Simulation summary

| crystal | symmetry | case | method | calculated VBM–CBM gap [eV] |
|---|---|---|---|---|
| ordered In0.25Al0.75Sb | Cm, #8 | (010) surface plane, film 4.4 angstroms in thickness | HSE12 | 2.16 |
| Sc3RhGa3Si2 | P-62m, #189 | - | PBEsol+DMFT | 0.00 |